DFT results

PET-OMat-S (machine-learned potential) predicts that double perovskite NaLa2TaO6 has a volume of 14.3 Å3/atom.
PET-MAD-S 1.6 (machine-learned potential) predicts that CsRbIn2Br4 in C2 (C2 order with 67% unlike pairs) has a formation energy from the elements of -1.47 eV atom⁻¹.
DFT-HSE06 predicts that Cu3AsS3Se in Cm (-0.75% biaxial strain in the (010) plane) (remark: doubtful) has a calculated direct gap Eg,dir of 0.724 eV.
revTPSS predicts that BaVSe3 in Pm-3m has a magnetization M of 0.23 Bohr magnetons per atom.
CHGNet 0.3.0 (machine-learned potential) predicts that Ir5Ni3 in I-4m2 (-1.6% biaxial strain in the (001) plane) has a volume of 13.1 Å3/atom.
r2SCAN+D3(BJ) gives PNO2F6 in C2/m (+2% biaxial strain in the (001) plane) an average in-plane stress (tensile positive) of 0.731 GPa.
DFT (LDA) predicts that ordered ZnS0.25Se0.75 in Pmn2_1 has a formation energy from the elements of -0.62 eV atom⁻¹.
DFT-r2SCAN gives Pt6Ag2Zn in Fmmm (+3.6% biaxial strain in the (001) plane) a volume of 15.7 Å3/atom.